Q: What does transition-state theory on rev-vdW-DF2//r²SCAN+rVV10 give for the reaction OH* + PhPO3H2 → C6H6O3P* + H2O (PhPO3H2 = phenylphosphonic acid) on methylated amorphous SiO2 as a model for SiOCH, with 2.8 Si–CH3 nm⁻² and 1.4 OH nm⁻² (1.45 nm² cell, gas at 10 Pa) (remark: this method missed its lab check on sticking probabilities; one patch of a glass that a learned potential made; the slab may have a lower form)?
A: The Arrhenius activation energy of the reaction from the adsorbed state at 250 °C is 1.80 eV, the log10 of the forward rate constant from the adsorbed state (s⁻¹) at 250 °C is -4.2 and the log10 of the reactive sticking coefficient at 250 °C is -11.6.

Task: estimate the transition-state theory on r²SCAN+rVV10 result for the reaction O-H* + Ru(EtCp)(NC4H4) → O-Ru(EtCp)* + pyrrole (Ru(EtCp)(NC4H4) = (ethylcyclopentadienyl)(pyrrolyl)ruthenium) on β-Si3N4(0001) surface with OH and NH densities of 6.0 and 6.0 nm⁻², respectively (1.50 nm² cell, gas at 10 Pa) (remark: this method missed its lab check on sticking probabilities; the slab has a lower form).
Answer: Arrhenius activation energy of the reaction from the adsorbed state at 250 °C 1.20 eV, log10 of the attempt frequency for reaction from the adsorbed state in s⁻¹ at 250 °C 13.2, log10 of the forward rate constant from the adsorbed state (s⁻¹) at 250 °C 1.6, common logarithm of the rate coefficient for the reverse process (per second) at 250 °C 9.6 and log10 of the reactive sticking coefficient at 250 °C -9.6